Calculated properties

Q: What does PBEsol on HSE06 geometries give for a boron atom occupying a silicon lattice site next to a boron atom occupying a silicon lattice site (BSi–BSi) in beta-Si3N4 (charge -1, spin 1/2, about Cs symmetry, nucleus: N with 2 B at 1.71 to 1.73 Å and 1 Si at 1.81 Å, with the most spin)?
A: The isotropic ¹⁴N hyperfine coupling a is 23.9 MHz, the axial ¹⁴N hyperfine coupling b (A∥ = a + 2b) is 32.9 MHz, the quadrupole coupling eQVzz/h of ¹⁴N is 2.36 MHz and the net spin on the atom (in its Voronoi cell) is 0.674 electrons.

Task: estimate the PBEsol on HSE06 geometries result for an aluminum-on-nitrogen antisite defect (AlN) in wurtzite AlN (charge +1, spin 3/2, about C3v symmetry, nucleus: N with 4 Al at 1.88 to 1.89 Å, 2.95 Å from the atom with the most spin, mean of 3 alike).
Answer: isotropic ¹⁴N hyperfine coupling a 7.99 MHz, axial ¹⁴N hyperfine coupling b (A∥ = a + 2b) 1.41 MHz, quadrupole coupling eQVzz/h of ¹⁴N 0.36 MHz and net spin on the atom (in its Voronoi cell) 0.094 electrons

Q: What does HSE06 give for interstitial F in wurtzite GaN [P63mc] (charge 0, spin 1/2, about Cs symmetry, nucleus: N with 3 Ga at 1.88 to 1.95 Å and 1 F at 2.14 Å, with the most spin) (remark: this charge is never the stable one)?
A: The isotropic ¹⁴N hyperfine coupling a is 32.2 MHz, the axial ¹⁴N hyperfine coupling b (A∥ = a + 2b) is 39.0 MHz, the quadrupole coupling eQVzz/h of ¹⁴N is 4.01 MHz, the field-gradient asymmetry η is 0.02, the net spin on the atom (in its Voronoi cell) is 0.802 electrons and the net s spin on the atom (in its PAW sphere) is 0.022 electrons.